First-principles data

formula & symmetry & system & method & remark & CBM effective mass [mₑ] \\
\hline
ScTeCl & - & ultrathin sheet & r2SCAN & - & 0.88 \\
tetragonal Na$_{2}$PtH$_{4}$ & I4/mmm & +3% (100) biaxial strain & PBE & - & 0.52 \\
monoclinic InGa$_{2}$AlAs$_{4}$ & Cm & - & PBE & doubtful: the gap is so narrow that the bands may be inverted & 0.02 \\
orthorhombic Sc$_{2}$InAlN$_{4}$ & Pmmm & -0.75% (001) biaxial strain & PBEsol & - & 0.26 \\